r2SCAN+rVV10 shifted to the HSE06 gap gives monoclinic C6H18Si2Te [#15] a refractive index at long wavelengths of 1.70, an electronic permittivity of 2.90, a refractive index at 589 nm of 1.73, a birefringence at long wavelengths of 0.108, a birefringence at 589 nm of 0.120 and a Abbe number of 31.